crystal & space group & theory & result \\
\hline
Tm3NiSi3 & C2/m & r2SCAN & ratio of the second-greatest to the greatest of the three principal plasma energies 0.79; share of sunlight that a flat surface absorbs 51 %; transmittance of daylight through a film 10 nm thick 30.6 %; plasmonic quality −ε1/ε2 at 555 nm 0.00; reflectance at 555 nm 43 %; contrast of the reflectance between polarisations at 555 nm 0 points \\
Ca$_5$Si$_7$ & P$\bar{6}$2m, no. 189 & r2SCAN & ratio of the second-greatest to the greatest of the three principal plasma energies 0.31; share of sunlight that a flat surface absorbs 57 %; plasmonic quality −ε1/ε2 at 1064 nm 0.00; reflectance at 1064 nm 44 %; contrast of the reflectance between polarisations at 1064 nm 10 points \\
Co$_3$Ni & P6$_3$/mmc, no. 194 & r2SCAN & ratio of the second-greatest to the greatest of the three principal plasma energies 0.95; share of sunlight that a flat surface absorbs 31 %; transmittance of daylight through a film 10 nm thick 12 %; plasmonic quality −ε1/ε2 at 633 nm 0.34; reflectance at 633 nm 70 %; contrast of the reflectance between polarisations at 633 nm 0 points \\
D024 Pd$_3$Ti & P6$_3$/mmc, no. 194 & r2SCAN & ratio of the second-greatest to the greatest of the three principal plasma energies 0.91; share of sunlight that a flat surface absorbs 37 %; transmittance of daylight through a film 10 nm thick 9 %; plasmonic quality −ε1/ε2 at 633 nm 0.00; reflectance at 633 nm 68 %; contrast of the reflectance between polarisations at 633 nm 4 points \\